CsRbMgSe2 in I-4m2 / r²SCAN / mean electron mass 0.27 electron masses
Pb₃CdTeS₃ in Pmmm, #47 / r2SCAN+rVV10+SOC / energy of formation -0.51 eV per atom
Hf2V2CN3 in Pmm2 / HSE06 / theoretical band gap 0.00 eV
Mg3ZnSeTe3 in Cm, -0.75% biaxial strain in the (100) plane / PBEsol / lowest optical phonon at the zone centre (negative if imaginary) 36.68 cm⁻¹
TaVNi₆ in Cmmm, #65 / PET-OMAD-S (machine-learned potential) / lowest optical phonon at the zone centre (negative if imaginary) 121.1 cm⁻¹
Ba₂LaSbO₆ in R3̄, #148 / vdW-DF / volume 17.4 Å³ per atom
chalcopyrite CuGaS₂, -3% strain along the [110] axis, no transverse cell relaxation / PBEsol / energy relative to the unstrained cell 7.905 meV/atom / uniaxial stress, positive in tension -4.699 GPa
CdMg3O4 in R-3m / PBEsol / static permittivity 13.3
MnFeInGa in Pmmm, #47 / PBEsol+DMFT / largest lasting moment of a d shell in the paramagnet 2.957 μB / largest instantaneous moment of a d shell 3.237 μB
TiMo2Ir in F-43m, on the lattice of TiMo2Al / HSE06 / theoretical band gap 0.00 eV
Ga₂AsBi in I4̄2d, #122 / r²SCAN / volume 27.0 Å³ per atom
Zr₂CO in P4/mmm, #123 / RPA@PBEsol (remark: doubtful: it includes the strain energy of another functional's geometry) / energy of formation -1.86 eV per atom